First-principles data

crystal  functional  remark  hole barrier from the film into the substrate [eV]  electron barrier from the substrate into the film [eV]
SrWO4(001) [I4_1/a] grown on InPO4(011) [Cmcm]  r²SCAN+rVV10 with HSE06 band edges  -  -0.03  1.39
MgSiAs2(110) [I-42d] grown on AgGaSe2(110) [I-42d], coincidence cell 2  hybrid DFT (HSE06)  this method missed its lab check  0.25  0.60
AlSb(110) [F-43m] grown on CdSnAs2(110) [I-42d], coincidence cell 4  r²SCAN+rVV10 with HSE06 band edges  this method missed its lab check  0.12  1.48
RbAu(110) [Pm-3m] grown on KI(110) [Fm-3m]  r²SCAN+rVV10 with HSE06 band edges  -  2.56  -1.97